Task: estimate the HSE06 on r2SCAN geometries result for a Zn atom (bonded to 4 O; 3.21 Å from the defect) at interstitial H (charge -1; as H on metal; nearest metals Ga at 1.6 Å, Zn at 1.8 Å, Ga at 3.0 Å, Zn at 3.2 Å and Ga at 3.3 Å) in low-density a-InGaZnO4 model with ρ = 5.24 g·cm⁻³ (remark: such values missed their lab check; a learned potential made the glass; usually not the lowest form at this charge).
Answer: quadrupole coupling C_Q of ⁶⁷Zn -11.0 MHz